Calculated properties

| Formula | System | Method | Shortest bond from adsorbate Rh to surface Rh [Å] | Shortest bond from adsorbate C to surface Rh [Å] | Shortest bond from adsorbate Cl to surface Rh [Å] | Longest Rh-C bond length within the adsorbate [Å] | Longest C-O bond length within the adsorbate [Å] | Rh-Cl bond length within the adsorbate [Å] |
|---|---|---|---|---|---|---|---|---|
| RhCl(CO)2* on H-precovered Rh(211), 11.2 H nm⁻² | A = 1.07 nm² | rev-vdW-DF2 | 2.69 | 2.06 | 2.42 | 2.13 | 1.18 | 2.42 |